DFT results

formula, symmetry, system, method, density of states within about 0.4 eV of the Fermi level [states/eV per atom]
W5MoN6, P3m1, -, DFT (LDA), 0.663
titanium tantalum nitride Ti4TaN4, #87, "neutral titanium vacancy, 36-atom cell", DFT (r2SCAN), 0.423